According to r2SCAN+rVV10 with HSE06 band edges, the cubic MgAl2O4 (110)/tetragonal Pb2ZrTiO6 (100) [perovskite (110)] interface, lattice match 2 has a VBM of MgAl2O4 relative to Pb2ZrTiO6 of -1.18 eV.
According to r2SCAN+rVV10, Fm-3m PbF2(111) on Fm-3m SrF2(111) has a work of separation of 0.913 J m⁻², a shortest distance across the interface of 2.50 angstrom and a dipole potential step across the interface of 0.718 eV.
At the a dielectric-dependent hybrid + SOC level, the BaSnO3/AgNbO3 heterojunction on a (001) PrScO3 substrate (remark: this method failed a lab check: barrier for electrons) shows a CBM of AgNbO3 relative to BaSnO3 of -0.0630 eV.
According to r2SCAN+rVV10, the fcc Ag (110)/cubic BaSnO3 (110) interface, lattice match 2 has a shortest distance across the interface of 2.24 angstrom and a dipole potential step across the interface of -0.466 eV.
At the r2SCAN+rVV10 level, the cubic Si (100)/tetragonal BiOCl (001) interface shows a work of separation of 0.307 J m⁻², a shortest distance across the interface of 2.63 angstrom and a dipole potential step across the interface of 0.823 eV.
According to r2SCAN+rVV10, the hexagonal Ti5Si3 (0001)/hexagonal BN (0001) interface (remark: this method failed a lab check: work of separation) has a work of separation of 0.658 J m⁻².
At the r2SCAN+rVV10 with HSE06 band edges level, the β-PbF2 (110)/double perovskite Ca3WO6 (10-1) interface shows a VBM of PbF2 relative to Ca3WO6 of -0.664 eV and a CBM of PbF2 relative to Ca3WO6 of 0.145 eV.
At the r2SCAN+rVV10 level, the hexagonal NiSb (10-10)/orthorhombic Ta3N5 (001) interface (remark: this method failed a lab check: work of separation) shows a work of separation of 1.14 J m⁻².